Compound & Space group & Case & Functional & Remark & Result \\
\hline
orthorhombic K$_{2}$AuAgO$_{4}$ & Amm2, No. 38 & - & DFT (r2SCAN) & - & ΔH$_{f}$ -0.84 eV per atom \\
Ta4MoS10 & R3m & V substituting for Ta (site 4 of 4), 8.33% V & HSE06+D3(BJ) & doubtful & net spin magnetisation per cell 4.879 μ_B \\
monoclinic KCN & Cc, No. 9 & (010) surface, 4.4 Å film & hybrid DFT (HSE06) & - & calculated E$_{g}$ (direct) 7.029 eV \\
monoclinic ordered HgSe$_{0.2}$Te$_{0.8}$ & Cm, No. 8 & - & Stillinger-Weber (force field) & - & G$_{VRH}$ 15.06 GPa; VRH-averaged elastic modulus E 40.55 GPa; Poisson's ratio ν$_{H}$ in the Hill approximation 0.346; speed of sound (longitudinal, polycrystalline) 2.807 km s⁻¹; polycrystalline shear wave velocity 1.361 km s⁻¹; elastic Debye temperature θ$_{D}$ 142.7 K \\
monoclinic Co$_{3}$CuAl$_{4}$ & P2/m, No. 10 & (110) surface, 9.2 Å film & DFT-PBEsol & - & workfunction 4.62 eV \\
monoclinic Ti$_{2}$CuAl & P2$_{1}$/m, No. 11 & - & DFT-PBEsol & - & ΔH$_{f}$ -0.21 eV per atom \\
orthorhombic EuCoO$_{3}$ & - & - & HLE17 & - & N(E) within ~0.4 eV of E$_{F}$ 0.808 states/eV per atom; spin polarisation in the vicinity of the Fermi level 74.83 %; largest on-site spin moment 6.218 μ_B \\
Ti2IrPtCu2Al2 & P-4m2 & - & PBEsol+DMFT & - & maximum long-time d-shell magnetic moment in the paramagnetic phase 0.139 μ_B; largest unscreened (instantaneous) d-shell local moment 1.593 μ_B \\
cubic Cr$_{4}$SnS$_{8}$ & F$\bar{4}$3m, No. 216 & - & MACE-MPA-0 (machine-learned potential) & without LO-TO splitting & top zone-centre optical mode 331 cm-1 \\
MgSc5Ir4 & P4/mmm & - & PET-MAD-S 1.6 (machine-learned potential) & - & volume per atom 18.2 Å³ per atom \\
Sr2NiGe2 & C2/m & (010) surface, 4.3 Å film & DFT (r2SCAN) & - & surface energy 0.70 J/m2 \\
Sb6Se2Te7 & Cm & sheet, 1 layer & r²SCAN+D3(BJ) & - & energy of cleavage 0.32 J/m2 \\
NaGaSi & P63/mmc & - & hybrid DFT (HSE06) & doubtful: it includes the strain energy of another functional's geometry & ΔH$_{f}$ -0.08 eV per atom \\
trigonal Rb$_{2}$PuCl$_{6}$ & P$\bar{3}$m1, No. 164 & (10$\bar{1}$0) surface, 18.8 Å film & PBEsol+U & - & largest on-site spin moment 4.004 μ_B \\
Ta2Mo2Se7Te & Pm & neutral Mo-on-Ta antisite (next to 4 Se and 2 Te), 24-atom cell, from the pure elements & SG4 & doubtful: it includes the strain energy of another functional's geometry & formation enthalpy 0.23 eV \\
trigonal ZrCo$_{2}$P$_{2}$ & P$\bar{3}$m1, No. 164 & (11$\bar{2}$0) surface, 3.6 Å film & DFT-PBEsol & - & surface energy 2.08 J/m2 \\